Within ωB97M-V//ωB97X-D3(BJ), the reactant-complex minimum on the gas-phase potential energy surface for the protolysis TaBr5 + CH3CH(CH3)OH → Ta(CH3CH(CH3)O)Br4 + HBr (spin multiplicity 1) (remark: not checked against measurements) is found to have an enthalpy at 298 K relative to the separated reactants of -98.5 kJ/mol. Within transition-state theory on RPBE//r2SCAN+rVV10, the reaction NH2(g) + H* → NH3(g) (abstraction by a radical) at a surface C atom on H/diamond(111) (surface cell area 0.88 nm²) (remark: r2SCAN+rVV10 missed its lab check on barriers) is found to have a log10 of the rate of crossing the barrier in s⁻¹ (from the gas at 1 Torr, per free site, 700 °C) of 2.9, a log10 of the rate of crossing the barrier in s⁻¹ (from the gas at 1 Torr, per free site, 900 °C) of 3.2 and a log10 of the rate of crossing the barrier in s⁻¹ (from the gas at 1 Torr, per free site, 1100 °C) of 3.4. Within PBEsol on r2SCAN+rVV10 geometries, a freestanding (101)-oriented ZrO2 thin film 8 cation layers thick, cut from the ferroelectric orthorhombic Pca2_1 phase (polar c axis, 3 NH substituting for O per face in a 37 Å² surface cell) (remark: not checked against measurements; includes the effect of the field from its faces' net charge; the bare film is only metastable; it may have no barrier to the lower form; only metastable) is found to have an energy change from the bare film (per O replaced by NH, taking up NH3 and giving off H2O, negative if favorable) of 0.883 eV. O interstitial near the Si2N2O–Si(001) interface (0.3 Å into the Si from interface 2, bonded to 2 Si at charge 0 and to 2 Si at charge -2, E_F at the Si VBM, vs. O2 molecules) was studied in r²SCAN (remark: one site in one model; its rebonding leaves an atom further out short of a bond; the defect moves or rebonds away from this site; not checked against measurements), where its formation energy (charge -1) equals -1.41 eV. the fourth TS on the aqueous pathway for HF2⁻-induced Si–Sn bond cleavage in the SiH2(OH)–SnH3 cluster representing SiGeSn (3 further explicit waters, etchant at 1 mol/L, associative path; at this point: H transfer) was studied in ωB97M-V/SMD//B3LYP-D4, where its intrinsic atomic orbital charge on the central Si equals 1.46 e and its intrinsic atomic orbital charge on the leaving Sn equals -0.18 e. a substitutional carbon defect (C_Si) near the SiO2-on-SiC interface (4H polytype, (11-20) plane) (layer: amorphous SiO2, distance from interface 2: 2.1 Å, bonded atoms: 4 O) was studied in r²SCAN (remark: one site in one model; the same calculation in HSE06 missed its lab check), where its transition level above valence band of 4H-SiC (+1/0) equals 0.70 eV. Within r²SCAN, an In atom (bonded to 6 O at 2.11 to 2.39 Å) in amorphous 3:2:1 indium-gallium-zinc oxide (pristine, quenched model 4) (remark: such values missed their lab check, which had only other elements; a learned potential made the glass) is found to have a quadrupole coupling C_Q of ¹¹⁵In of 246 MHz and a field-gradient asymmetry η of 0.44. A Ni dopant on a Hf site in hafnium(IV) silicate in I41/amd was studied in DD-RSH-CAM, where its distance from the Ni atom to its nearest neighbour, O (charge -2) equals 2.10 Å, its displacement of the Ni atom from the lattice site (charge -2) equals 0.31 Å, its distance from the Ni atom to its nearest neighbour, O (charge -3) equals 2.18 Å and its displacement of the Ni atom from the lattice site (charge -3) equals 0.02 Å. A Ga atom (bonded to 4 O; 3.77 Å from the defect) at an O vacancy (charge +2; the missing O was bonded to 3 Ga; nearest metals Ga at 1.9 Å, Ga at 1.9 Å, Ga at 2.1 Å, Ga at 3.2 Å and Zn at 3.5 Å) in a-Ga-Zn-O (cation ratio Ga:Zn = 2:1) was studied in LAK on r2SCAN geometries (remark: such values missed their lab check; a learned potential made the glass; includes a lasting rearrangement of the glass), where its quadrupole coupling C_Q of ⁷¹Ga equals -10.8 MHz. Os on Zn's site in wurtzite ZnO in P63mc (charge +3, spin 1/2, about Cs symmetry, nucleus: Zn with 3 O at 1.89 to 1.97 Å, 3.11 Å from the atom with the most spin) was studied in HSE06, where its quadrupole coupling eQVzz/h of ⁶⁷Zn equals 52.7 MHz, its field-gradient asymmetry η equals 0.29, its net spin on the atom (in its Voronoi cell) equals 0.009 electrons, its net s spin on the atom (in its PAW sphere) equals 0.003 electrons, its net p spin on the atom (in its PAW sphere) equals 0.003 electrons and its net d spin on the atom (in its PAW sphere) equals 0.003 electrons. subsurface sulfur occupying an interstitial position in Si-terminated TaSi2(10-12) (S areal density 1.0 nm⁻², energetically preferred site in the top 2.15 Å of the solid) was studied in rev-vdW-DF2 (remark: a host atom moved far off its site; metastable, as a structure with a displaced host atom lies over 1 eV lower), where its vibrational frequency of S in the fixed host (lowest of three modes) equals 218 cm⁻¹, its vibrational frequency of S in the fixed host (middle of three modes) equals 287 cm⁻¹ and its vibrational frequency of S in the fixed host (highest of three modes) equals 453 cm⁻¹. the formation of Ti(SiClF2)(CH3)Cl2 from Ti(CH3)Cl3 and SiF2 via gas-phase insertion was studied in ωB97X-D3(BJ), where its activation entropy at 298 K and 1 bar (from separated reactants, singlet path) equals -165.5 J/(mol K) and its zero-point contribution to the activation enthalpy (from separated reactants, singlet path) equals 3.7 kJ/mol. An In atom (neighbours O at 2.06, 2.11, 2.14, 2.15 and 2.19 Å; nearest metal Zn at 3.12 Å) in amorphous 5:1:6 indium-gallium-zinc oxide (pristine, quenched model 5) was studied in r²SCAN (remark: not checked against measurements; a learned potential made the glass), where its initial-state In 1s binding-energy shift (relative to its element's mean in the defect-free film) equals -0.16 eV. Within binary-encounter-Bethe (BEB) theory on G0W0 levels//ωB97X-D3(BJ), gaseous S(OH)2 (name: dihydroxosulfur) (remark: this method missed its lab check) is found to have a peak total electron-impact ionization cross section of 7.52 Å². diffusion of the pair of substitutional Zn and a vacancy on Si sites along the coincidence interface of tetragonal MoSi2(110) with Ti-terminated TiN(111) (matched at 4:9 surface cells, rotated by 0.1°, TiN strained by 0.9% and 0.6%) was studied in RPBE (remark: the same calculation in r2SCAN missed its lab check; an idealized interface; may be too low, as the bulk's cell is small), where its segregation energy from the same defect in bulk MoSi2 (negative if bound) equals -1.59 eV. the cleavage of the Ge-H bond of Ge(SiH3)3-H (a cluster model of SiGe) by OH⁻ with N(CH3)4⁺ in aqueous solution (explicit solvation by 3 extra waters, 1 molar etchant in preassociated form, direct channel, not via an adduct) was studied in LC-ωPBE-D3(BJ)/SMD//B3LYP-D4 (remark: this method missed its lab check; rough, as its top isn't a saddle; ωB97M-V's barriers for Ge and SiGe are far above those from measured etch rates), where its Gibbs energy barrier at 25 °C (largest rise from the reactants or any minimum reached first) equals 126.5 kJ/mol and its log10 of the Eyring rate per bond in s⁻¹ (25 °C, 1 mol/L of preassociated etchant) equals -9.4. Within rev-vdW-DF2, the dissociation of AlH(CH3)2* into AlH(CH3)* and CH3* on the Al/Ir-terminated IrAl(110) surface precovered with 15.6 Ir atoms per nm² (1.02 nm² surface supercell) (remark: this method puts whole depositions too far uphill; a bond is so stretched that an adsorbate may be little more than its pieces; a pose with a barely broken bond is lower; an adsorbed state may be short-lived; it may split as it lands) is found to have a reaction energy (each species adsorbed separately) of -0.74 eV. (Y, Ta):HfO2, antipolar orthorhombic Pbca, Y/(all cations) = 6.25%, Ta/(all cations) = 6.25% (epitaxial constraint: polar phase (001), biaxial strain +2%, orientation of lowest energy for this phase, 1 SQS, Hf28Y2Ta2O64) was studied in r2SCAN+rVV10, where its mean Bader charge of Y equals 2.25 e, its mean Bader charge of Hf equals 2.73 e, its mean Bader charge of Ta equals 3.04 e and its mean Bader charge of O equals -1.36 e. Within r2SCAN with half a core hole, an O atom (neighbours In at 2.03 Å (which has 4 O), Zn at 2.07 Å (5 O), In at 2.08 Å (5 O); 2.81 Å from the defect) at an O vacancy (charge 0; the missing O was bonded to 4 In; nearest metals In at 2.0 Å, In at 2.1 Å, In at 2.5 Å, In at 2.7 Å and Ga at 3.4 Å) in amorphous 4:1:1 indium-gallium-zinc oxide (1 eV smearing, energy calibration from the experimental ZnO peak position) (remark: such values missed their lab check; a learned potential made the glass) is found to have an onset of the O K-edge absorption (where the cross-section reaches 0.25 Mb) of 530.56 eV, a centroid of the O K-edge absorption (over 528 to 548 eV) of 538.30 eV, a peak energy of the O K-edge absorption (1st of 3 peaks) of 534.4 eV, a peak energy of the O K-edge absorption (2nd of 3 peaks) of 537.7 eV and a peak energy of the O K-edge absorption (3rd of 3 peaks) of 541.8 eV. Within r²SCAN, an O atom (bonded to 4 Ga at 1.91 to 2.07 Å) in amorphous In-Ga oxide (In:Ga = 1:5) (defect-free, quenched sample 7) (remark: such values missed their lab check; a learned potential made the glass) is found to have a quadrupole coupling C_Q of ¹⁷O of 2.96 MHz and a field-gradient asymmetry η of 0.44. Vacancy-mediated migration of Ag in TiTaN2 in I41/amd (ordered-alloy cell, substitutional defect at N as a complex with a N monovacancy) was studied in optB86b-vdW on r2SCAN geometries (remark: not checked against measurements; activation energies built on it missed their lab check), where its migration barrier (along [010]) equals 2.88 eV, its upper bound on the migration barrier (in all three dimensions) equals 3.00 eV and its top of the highest hop in which the guest moves (above the lowest guest-vacancy pair) equals 2.00 eV. the pre-reactive complex for the protonolysis reaction Ta(OH)Cl4 + H2O → Ta(OH)2Cl3 + HCl in the gas phase (spin multiplicity 1) was studied in PW6B95-D3(BJ)//ωB97X-D3(BJ) (remark: not checked against measurements), where its enthalpy at 298 K relative to the separated reactants equals -72.3 kJ/mol. an individual In adatom at the Ir(111) B-step with triangular microfacets was studied in transition-state theory on RPBE with r2SCAN+rVV10's prefactor (remark: the same calculation in r2SCAN+rVV10 missed its lab check on barriers; only a scale, as the barrier is under 3 kT), where its rate per path of descending the step by a hop (250 °C) equals 6.5e+10 s⁻¹ and its rate per path of descending the step by a hop (400 °C) equals 1.2e+11 s⁻¹. Within r²SCAN, an In atom (bonded to 6 O; 2.61 Å from the defect) at interstitial H (charge +1; as a hydroxyl; nearest metals In at 2.6 Å, In at 2.7 Å, In at 2.8 Å, In at 2.9 Å and In at 3.0 Å) in amorphous In-Zn oxide (In:Zn = 5:1) (remark: not checked against measurements; a learned potential made the glass; without the cell's charged background, about 0.2 eV higher per unit of positive charge; with the core hole its sign may differ) is found to have an initial-state In 1s binding-energy shift (relative to its element's mean in the defect-free film) of 0.48 eV and an initial-state In 1s binding-energy shift (relative to the same atom without the defect) of 0.22 eV. Within LAK on r2SCAN geometries, an O atom (bonded to 2 In and 2 Ga; to 1 In and 3 Ga without the defect; 3.01 Å from the defect) at interstitial H (charge -1; as a hydroxyl; nearest metals Ga at 2.5 Å, In at 2.6 Å, In at 2.6 Å, Ga at 2.6 Å and In at 3.1 Å) in amorphous 3:1:1 indium-gallium-zinc oxide (remark: such values missed their lab check; a learned potential made the glass; metals trap two of the electrons, and in HSE06 such forms are almost never as stable as charge +1) is found to have a quadrupole coupling C_Q of ¹⁷O of 1.70 MHz. A Zn atom (bonded to 4 O; 3.03 Å from the defect) at an O vacancy holding two H (charge 0; as two H on metals; the missing O was bonded to 3 In and 1 Zn; nearest metals In at 2.0 Å, In at 2.1 Å, Zn at 2.5 Å, In at 2.6 Å and Zn at 3.2 Å) in amorphous 2:1:3 indium-gallium-zinc oxide was studied in r²SCAN (remark: not checked against measurements; a learned potential made the glass; with the core hole its sign may differ), where its initial-state Zn 1s binding-energy shift (relative to its element's mean in the defect-free film) equals 0.26 eV and its initial-state Zn 1s binding-energy shift (relative to the same atom without the defect) equals 0.21 eV. a freestanding (111)-oriented HfO2 thin film 5 cation layers thick, cut from the ferroelectric orthorhombic Pca2_1 phase (c as the polar axis, 1 O removed from each side per 45 Å² cell, 2 Cl added for every O removed) was studied in LDA on r2SCAN+rVV10 geometries (remark: not checked against measurements; it may have no barrier to the lower form; only metastable), where its vacuum level at the polarization's positive face minus that at its negative face equals -1.83 eV. Within r2SCAN+rVV10 with PBEsol's Born charges and ε∞, a perovskite (CaTiO3)_8 cell with In occupying 1 and Nb occupying 1 of the Ti positions (most favorable arrangement found, cell and ions relaxed, space group P1, pseudo-cubic axes with a ≤ b ≤ c, monodomain fixed-strain response at 0 K) (remark: this method missed its lab check; the cell is polar, so this may be a frozen ferroelectric's response; r2SCAN+rVV10 overestimates undoped CaTiO3's permittivity) is found to have a mean static permittivity of 151, a static permittivity along a of 208, a static permittivity along b of 151 and a static permittivity along c of 94.9. Within r²SCAN, a complex of Zn on the Ga site and a Ga vacancy defect in indium gallium zinc oxide in P2/m (ordered-cation model, N↑ − N↓ equivalent to 1 μB at q = -1 and 0 μB at q = -2) (remark: one charge is never the lowest (negative U); the spin is unsure; the pair isn't bound at some charges; this method missed its lab check) is found to have a transition level above valence band (-1/-2) of 1.25 eV and a transition level below conduction band (-1/-2) of 0.54 eV. Within transition-state theory on RPBE with r2SCAN+rVV10's prefactor, a Na adatom on W(100) (remark: the same calculation in r2SCAN+rVV10 missed its lab check on barriers; only a scale, as the barrier is under 3 kT) is found to have a rate per path of hopping in the second easiest direction (400 °C) of 1.7e+11 s⁻¹. Within rev-vdW-DF2, the reaction SiH3CH3* → SiH2CH3* + H* on Si-terminated NbSi2(10-12) precovered with 7.8 CH3 per nm² (1.53 nm² cell) (remark: this method missed its lab check on clean surfaces' barriers; the surface itself rearranges; the barrier may be far too high, as the path may not begin at the reactant's lowest pose; the layer rearranges into a higher form than its reference, and a lower one may exist; may include a further rebuilding of the surface) is found to have an activation barrier from the adsorbed reactant of 0.34 eV. Within HSE06, an O vacancy in the interfacial region between HfO2 and the In-terminated InP(001) substrate (3.3 Å into the amorphous HfO2 from interface 1, the upper cation-terminated (001) face of InP against HfO2, at a site bonded to 4 Hf, Fermi level at the VBM of InP, against O2 molecules) (remark: one site in one model; not checked against measurements) is found to have a formation energy (charge +1) of 4.05 eV and a formation energy (charge 0) of 6.02 eV.